Calculated properties

PBEsol+DMFT run on TaTiN (P31m, #157) finished: largest paramagnetic-state d-shell local moment at long times = 0.057 Bohr magnetons, max. d-shell μ_inst = 1.508 Bohr magnetons, mass enhancement m*/m = 1.093
PBEsol+DMFT run on PtRh₂ (P3̄m1, #164) finished: largest paramagnetic-state d-shell local moment at long times = 0.177 Bohr magnetons, max. d-shell μ_inst = 1.316 Bohr magnetons, mass enhancement m*/m = 1.190
PBEsol+DMFT run on Fe₆TlGe (P4/mmm, #123) finished: largest paramagnetic-state d-shell local moment at long times = 2.213 Bohr magnetons, max. d-shell μ_inst = 2.543 Bohr magnetons
PBEsol+DMFT run on Ni₂Ag₂SnSb (P4mm, #99), using the Ag₂Au₂SnSb cell parameters finished: largest paramagnetic-state d-shell local moment at long times = 0.259 Bohr magnetons, max. d-shell μ_inst = 0.999 Bohr magnetons, mass enhancement m*/m = 1.741
PBEsol+DMFT run on TiWAlC (P3̄m1, #164) finished: largest paramagnetic-state d-shell local moment at long times = 0.039 Bohr magnetons, max. d-shell μ_inst = 1.551 Bohr magnetons, mass enhancement m*/m = 1.044
PBEsol+DMFT run on Co₂PtNi (I4/mmm, #139), -3% biaxial (100) strain at constant perpendicular cell length finished: largest paramagnetic-state d-shell local moment at long times = 0.940 Bohr magnetons, max. d-shell μ_inst = 1.673 Bohr magnetons, mass enhancement m*/m = 2.231
PBEsol+DMFT run on Y₂Mn₃FeAl₄C₂ (Fmmm, #69) finished: largest paramagnetic-state d-shell local moment at long times = 0.895 Bohr magnetons, max. d-shell μ_inst = 2.060 Bohr magnetons, mass enhancement m*/m = 1.917
PBEsol+DMFT run on Mg₆TiNb₂Pb₃ (C2/m, #12) finished: largest paramagnetic-state d-shell local moment at long times = 0.856 Bohr magnetons, max. d-shell μ_inst = 1.921 Bohr magnetons, mass enhancement m*/m = 1.474
PBEsol+DMFT run on Cu3Au-type MnNi₃, uniaxial strain ∥ [001]: +2% finished: largest paramagnetic-state d-shell local moment at long times = 3.453 Bohr magnetons, max. d-shell μ_inst = 3.631 Bohr magnetons
PBEsol+DMFT run on CrNb₂CN₂ (Immm, #71) finished: largest paramagnetic-state d-shell local moment at long times = 2.225 Bohr magnetons, max. d-shell μ_inst = 2.702 Bohr magnetons
PBEsol+DMFT run on VNiSb (F-43m), at 2.5 GPa finished: largest paramagnetic-state d-shell local moment at long times = 2.088 Bohr magnetons, max. d-shell μ_inst = 2.669 Bohr magnetons
PBEsol+DMFT run on PdAgC₂ (P6₃/mmc, #194) finished: largest paramagnetic-state d-shell local moment at long times = 0.002 Bohr magnetons, max. d-shell μ_inst = 0.968 Bohr magnetons, mass enhancement m*/m = 1.006
PBEsol+DMFT run on RuIr3 (Pm-3m) finished: largest paramagnetic-state d-shell local moment at long times = 0.114 Bohr magnetons, max. d-shell μ_inst = 1.559 Bohr magnetons, mass enhancement m*/m = 1.061
PBEsol+DMFT run on MoCo2 (Cmcm), at 10 GPa finished: largest paramagnetic-state d-shell local moment at long times = 0.246 Bohr magnetons, max. d-shell μ_inst = 1.752 Bohr magnetons, mass enhancement m*/m = 1.458
PBEsol+DMFT run on MgFe₂O₃ (C2/m, #12) (remark: not the ground state) finished: largest paramagnetic-state d-shell local moment at long times = 3.840 Bohr magnetons, max. d-shell μ_inst = 3.860 Bohr magnetons
PBEsol+DMFT run on YNi2Al3 (P6/mmm) finished: largest paramagnetic-state d-shell local moment at long times = 0.047 Bohr magnetons, max. d-shell μ_inst = 0.971 Bohr magnetons, mass enhancement m*/m = 1.136
PBEsol+DMFT run on TaRuO4 (Cmmm) finished: largest paramagnetic-state d-shell local moment at long times = 0.877 Bohr magnetons, max. d-shell μ_inst = 1.377 Bohr magnetons
PBEsol+DMFT run on NiSbAs (P2₁/c, #14), using the IrSbAs cell parameters finished: largest paramagnetic-state d-shell local moment at long times = 0.069 Bohr magnetons, max. d-shell μ_inst = 1.016 Bohr magnetons, mass enhancement m*/m = 1.148
PBEsol+DMFT run on VFeSb (P63/mmc), -3% uniaxial strain along [1-100] finished: largest paramagnetic-state d-shell local moment at long times = 0.631 Bohr magnetons, max. d-shell μ_inst = 2.006 Bohr magnetons, mass enhancement m*/m = 1.674
PBEsol+DMFT run on Mn₂FeAl₃ (P4/mmm, #123), under +4.5% shear between [001] and [110] finished: largest paramagnetic-state d-shell local moment at long times = 2.140 Bohr magnetons, max. d-shell μ_inst = 2.672 Bohr magnetons
PBEsol+DMFT run on FeCo₃Al₂ (P4/mmm, #123) finished: largest paramagnetic-state d-shell local moment at long times = 2.552 Bohr magnetons, max. d-shell μ_inst = 2.770 Bohr magnetons
PBEsol+DMFT run on Ni₂AuCd (P4/mmm, #123) finished: largest paramagnetic-state d-shell local moment at long times = 0.219 Bohr magnetons, max. d-shell μ_inst = 0.961 Bohr magnetons, mass enhancement m*/m = 1.935
PBEsol+DMFT run on MoMn₂Al (Fm3̄m, #225) finished: largest paramagnetic-state d-shell local moment at long times = 1.343 Bohr magnetons, max. d-shell μ_inst = 2.436 Bohr magnetons, mass enhancement m*/m = 2.580
PBEsol+DMFT run on PtCo₃Si₄ (R3, #146) finished: largest paramagnetic-state d-shell local moment at long times = 0.095 Bohr magnetons, max. d-shell μ_inst = 1.321 Bohr magnetons, mass enhancement m*/m = 1.222
PBEsol+DMFT run on CrIr3 (Pm-3m), -0.75% biaxial strain in the (110) plane finished: largest paramagnetic-state d-shell local moment at long times = 1.014 Bohr magnetons, max. d-shell μ_inst = 2.261 Bohr magnetons, mass enhancement m*/m = 1.708
PBEsol+DMFT run on MoSeTe (P3̄m1, #164) finished: largest paramagnetic-state d-shell local moment at long times = 0.152 Bohr magnetons, max. d-shell μ_inst = 1.849 Bohr magnetons, mass enhancement m*/m = 1.168
PBEsol+DMFT run on BaTiN₂ (I4̄2d, #122), at 10 GPa finished: largest paramagnetic-state d-shell local moment at long times = 0.000 Bohr magnetons, max. d-shell μ_inst = 1.382 Bohr magnetons
PBEsol+DMFT run on CaScRh2 (P4/mmm) finished: largest paramagnetic-state d-shell local moment at long times = 0.043 Bohr magnetons, max. d-shell μ_inst = 1.082 Bohr magnetons, mass enhancement m*/m = 1.053
PBEsol+DMFT run on SrAgPdGe₂ (I4̄m2, #119) finished: largest paramagnetic-state d-shell local moment at long times = 0.018 Bohr magnetons, max. d-shell μ_inst = 0.676 Bohr magnetons, mass enhancement m*/m = 1.007
PBEsol+DMFT run on CsPdBr₃ (C2/m, #12), (100) in-plane biaxial strain of +3% finished: largest paramagnetic-state d-shell local moment at long times = 0.000 Bohr magnetons, max. d-shell μ_inst = 0.800 Bohr magnetons
PBEsol+DMFT run on ZrMo₂C (P6₃/mmc, #194) finished: largest paramagnetic-state d-shell local moment at long times = 0.083 Bohr magnetons, max. d-shell μ_inst = 1.748 Bohr magnetons, mass enhancement m*/m = 1.065
PBEsol+DMFT run on Ti₃Rh (Pm3̄m, #221) finished: largest paramagnetic-state d-shell local moment at long times = 0.287 Bohr magnetons, max. d-shell μ_inst = 1.657 Bohr magnetons, mass enhancement m*/m = 1.265